Computed values

At the HSE06 hybrid DFT level, monoclinic Ba2Cu2HfS5 in C2/m, No. 12 shows a calculated band gap of 1.08 eV.
According to r²SCAN+rVV10, Bi substituting for Pd in PdSnF6 in P-31c (1 in 6) has a density of states within about 0.4 eV of the Fermi level of 0.497 states/eV per atom.
At the MACE-MPA-0 (machine-learned potential) level, the tetragonal PdAuAl4 (101) surface in P4/mmm, No. 123 (10.3 Å film) shows a surface energy of 0.94 J/m².
At the RS-DDH level, a neutral F self-interstitial in trigonal NaBaGaF6 in P312, No. 149 (27-atom cell) (remark: doubtful) shows a calculated widest gap near the Fermi level of 7.330 eV.
According to r2SCAN meta-GGA, a neutral O vacancy in KAgO2 in Pmmm (32-atom cell) has a mean outward shift of the defect site's first shell of neighbours of -0.011 Å and a largest shift of a host atom of 0.118 Å.
According to DFT (PBEsol), Mo on the Fe site in cubic FeCo2Ga in Fm-3m, No. 225 (1 in 8) has a substitution energy of 0.74 eV.
At the r2SCAN meta-GGA level, the (110) surface of Co5Pd in P4/mmm (7.2 Å film) shows a density of states within about 0.2 eV of the Fermi level of 0.833 states/eV per atom, a spin polarisation near the Fermi level of -59.10 % and a largest spin moment on one atom of 2.092 μB.
According to r2SCAN meta-GGA, the (10-10) surface of CoNiGe in P-62m (11.4 Å film) has a density of states within about 0.2 eV of the Fermi level of 0.574 states/eV per atom, a spin polarisation near the Fermi level of -38.59 % and a largest spin moment on one atom of 1.694 μB.
At the r²SCAN+rVV10 level, the tetragonal CrIr4 (001) surface in I4/m, No. 87 (5.7 Å film) shows a density of states within about 0.2 eV of the Fermi level of 0.999 states/eV per atom, a spin polarisation near the Fermi level of 15.58 % and a largest spin moment on one atom of 3.433 μB.
According to rev-vdW-DF2, a two-dimensional (2D) nanosheet of monoclinic Sb2SeTe2 in C2/m, No. 12 (1 layer) has an ionization potential of 5.30 eV.
At the WC level, the (100) surface of Co2PdSi2 in P4/mbm (13.2 Å film) shows a calculated band gap of 0.00 eV.
According to vdW-DF3-opt1, neutral antisite Ga on the Pt sublattice (next to 3 Ca, 2 Ga and 4 Sn) in monoclinic Ca2Pt2GaSn3 in Cm, No. 8 (32-atom cell, from the pure elements) (remark: doubtful: it includes the strain energy of another functional's geometry) has a defect formation energy of 1.54 eV.